DFT results

Compound & Space group & System & Functional & Result \\
\hline
PtPd2 & P-3m1 & +3% (0001) biaxial strain & SevenNet-0 (machine-learned potential) & lowest Γ-point phonon frequency excluding acoustic modes (imaginary reported as negative) 66.24 cm-1 \\
NiAuAl2 & R3m & - & DFT (PBEsol) & lowest Γ-point phonon frequency excluding acoustic modes (imaginary reported as negative) 74.58 cm-1 \\
ordered In0.25Ga0.75P0.5Sb0.5 & Amm2 & at the lattice parameters of InGa3P2As2 & HSE06 hybrid DFT & lowest Γ-point phonon frequency excluding acoustic modes (imaginary reported as negative) 33.94 cm-1 \\
CdInAlSe3Te & P1 & ε_[100] = +2.4%, uniaxial & DFT (PBEsol) & lowest Γ-point phonon frequency excluding acoustic modes (imaginary reported as negative) 53.66 cm-1 \\
In2BAl2N5 & R3m & - & DFT (PBEsol) & lowest Γ-point phonon frequency excluding acoustic modes (imaginary reported as negative) -61.71 cm-1 \\
TiSn2Se6 & C2/m & on the lattice of ZrSn2Se6 & r2SCAN+D3(BJ) & lowest Γ-point phonon frequency excluding acoustic modes (imaginary reported as negative) -106.8 cm-1 \\
RbBrF2 & R-3m & - & r2SCAN meta-GGA & lowest Γ-point phonon frequency excluding acoustic modes (imaginary reported as negative) 65.74 cm-1; mean high-frequency relative permittivity 2.110; long-wavelength refractive index n∞ averaged over polarisation directions 1.453; signed birefringence (nε − nω) 0.202 \\
Al5N2P3 & R3m & at the lattice parameters of Al5N2As3 & PET-OMat-S (machine-learned potential) & lowest Γ-point phonon frequency excluding acoustic modes (imaginary reported as negative) 80.80 cm-1 \\
Ti6Al2C & P-62m & - & DFT (PBEsol) & lowest Γ-point phonon frequency excluding acoustic modes (imaginary reported as negative) 110.2 cm-1; 300 K lattice-scattering resistivity in the basal plane 187.7 μΩ·cm; ρc (phonon-limited, 300 K) 21.63 μΩ·cm; EPC constant λ 0.348; 300 K electron mean free path 2.953 nm \\
TiMo3S6Te2 & P3m1 & - & rVV10 & lowest Γ-point phonon frequency excluding acoustic modes (imaginary reported as negative) 14.34 cm-1 \\
CaMg2Al2 & I4/mmm & - & DFT (PBEsol) & lowest Γ-point phonon frequency excluding acoustic modes (imaginary reported as negative) 129.7 cm-1 \\
Ba2CaCl6 & P-62m & - & r2SCAN meta-GGA & lowest Γ-point phonon frequency excluding acoustic modes (imaginary reported as negative) 65.27 cm-1; mean high-frequency relative permittivity 3.179; long-wavelength refractive index n∞ averaged over polarisation directions 1.783; signed birefringence (nε − nω) -0.027 \\
SnFe3Ge2 & P6/mmm & - & HISS & lowest Γ-point phonon frequency excluding acoustic modes (imaginary reported as negative) 51.19 cm-1 \\
ScAl5N6 & P-4m2 & - & r2SCAN meta-GGA & lowest Γ-point phonon frequency excluding acoustic modes (imaginary reported as negative) 127.8 cm-1; average lattice thermal conductivity at 300 K 110.7 W m⁻¹ K⁻¹; basal-plane (⊥ c) lattice thermal conductivity at T = 300 K 141.8 W m⁻¹ K⁻¹; c-axis component of the lattice thermal conductivity tensor at 300 K 48.69 W m⁻¹ K⁻¹; κl,avg (300 K, no isotope scattering) 110.8 W m⁻¹ K⁻¹ \\
CdSnS2 & C2/m & +2.4% biaxial strain in (001), no Poisson relaxation & r2SCAN meta-GGA & lowest Γ-point phonon frequency excluding acoustic modes (imaginary reported as negative) -62.90 cm-1 \\
Rb2SnCl6 & P-3m1 & - & PET-OMat-S (machine-learned potential) & lowest Γ-point phonon frequency excluding acoustic modes (imaginary reported as negative) 17.71 cm-1 \\
WRh4 & I4/mmm & - & HSE06 hybrid DFT & lowest Γ-point phonon frequency excluding acoustic modes (imaginary reported as negative) 96.32 cm-1 \\
Y3ZnAl2 & P4/mmm & - & PET-MAD-S 1.6 (machine-learned potential) & lowest Γ-point phonon frequency excluding acoustic modes (imaginary reported as negative) 88.48 cm-1 \\
L12 Fe3Pt & Pm-3m & +2.4% (110) biaxial strain & HSE06 hybrid DFT & lowest Γ-point phonon frequency excluding acoustic modes (imaginary reported as negative) 89.39 cm-1 \\
AgGa2AsTe2 & I-4m2 & - & r2SCAN meta-GGA & lowest Γ-point phonon frequency excluding acoustic modes (imaginary reported as negative) 29.99 cm-1 \\
HfSnS2Se2 & Cm & -4.5% strain along [001], no Poisson relaxation & r2SCAN+D3(BJ) & lowest Γ-point phonon frequency excluding acoustic modes (imaginary reported as negative) 52.66 cm-1 \\
AgCuZnSiSe4 & I-4 & - & PET-OMat-S (machine-learned potential) & lowest Γ-point phonon frequency excluding acoustic modes (imaginary reported as negative) 41.07 cm-1; average lattice thermal conductivity at 300 K 1.256 W m⁻¹ K⁻¹; basal-plane (⊥ c) lattice thermal conductivity at T = 300 K 1.245 W m⁻¹ K⁻¹; c-axis component of the lattice thermal conductivity tensor at 300 K 1.278 W m⁻¹ K⁻¹; κl,avg (300 K, no isotope scattering) 1.262 W m⁻¹ K⁻¹ \\
BaZnSi3 & I-4m2 & - & DFT (PBEsol) & lowest Γ-point phonon frequency excluding acoustic modes (imaginary reported as negative) 113.7 cm-1; 300 K lattice-scattering resistivity in the basal plane 21.07 μΩ·cm; ρc (phonon-limited, 300 K) 251.9 μΩ·cm; EPC constant λ 0.630; 300 K electron mean free path 6.005 nm \\
Sr2Sc2O5 & C2/m & - & r2SCAN meta-GGA & lowest Γ-point phonon frequency excluding acoustic modes (imaginary reported as negative) 113.8 cm-1; average lattice thermal conductivity at 300 K 5.467 W m⁻¹ K⁻¹; κl,avg (300 K, no isotope scattering) 5.473 W m⁻¹ K⁻¹ \\